First-principles data

With SevenNet-0+D3(BJ) (machine-learned potential), we obtain for a 2D form of 2H-WSSe (2 layers thick) a cleaving energy of 0.6 J/m2.
Calculations on In_Zr in BaSrHfZrO6 (P4/mmm, No. 123) (1 out of 4) with GGA-PBEsol (remark: doubtful: the moment doesn't fit the electron count, so bands are partly filled on this k-mesh) yield a total spin magnetic moment of the cell of 0.652 μ_B and a highest spin magnetic moment among all atomic sites of 0.058 μ_B.
With GGA-PBE, we obtain for the (001) facet of HfTiSi (Cmcm, No. 63) (film thickness 10.7 Å) a DOS within ~0.2 eV of EF of 1.171 states/eV per atom.
Calculations on B2NP (P3m1, No. 156) with GGA-PBE yield a calculated largest Eg near the Fermi energy of 0.460 eV and a calculated energy separation between the highest filled and lowest empty states of 0.460 eV.
Calculations on BiSbS3 (R3m, No. 160) with PBE+D3(BJ) yield a unit-cell parameter a of 3.949 Å, a unit-cell edge length c of 27.30 Å, a density ρ of 5.770 g cm⁻³, a ⟨dNN⟩ of 2.737 Å and a mean interlayer spacing ⟨d⟩ of 9.100 Å.
With GGA-PBEsol, we obtain for VNbO4 (Imm2) a unit-cell parameter a of 3.946 Å, a b of 6.147 Å and a unit-cell edge length c of 8.672 Å.
Calculations on the (11-20) facet of Sc3C2F (P-3m1, No. 164) (film thickness 9.9 Å) with GGA-PBEsol yield an E_vac − E_VBM of 3.3 eV.
Calculations on Sb substituting for Si (6-fold site) in Ge3Si3N8 (R-3m) (1 in 6) with GGA-PBEsol yield a unit-cell parameter a of 5.733 Å, a unit-cell edge length c of 14.11 Å, a ⟨d⟩ from the doped site to its 6 NNs of 2.083 Å and a relative change in volume per atom of 4.843 %.
Calculations on the (100) facet of PtPdGe2 (Pmn2_1, No. 31) (film thickness 3.6 Å) with GGA-PBEsol yield a ⟨dNN⟩ of 2.515 Å, a geometric slab thickness excluding atomic radii of 2.773 Å and a shortest interatomic distance of 2.515 Å.
Calculations on the (11-20) facet of AgAl (R-3m, No. 166) (film thickness 7.4 Å) with GGA-PBE yield a DOS within ~0.2 eV of EF of 0.343 states/eV per atom.
Calculations on the (100) facet of Sc5AlN6 (C2/m, No. 12) (film thickness 13.4 Å) with PET-OMAD-S (machine-learned potential) yield an E_surf of 1.2 J/m2.
With r²SCAN, we obtain for a sheet of Hf2ZrS4Te2 (C2/m) (1 layer) (remark: doubtful: it includes the strain energy of another functional's geometry) an E_form of -1.5 eV/atom.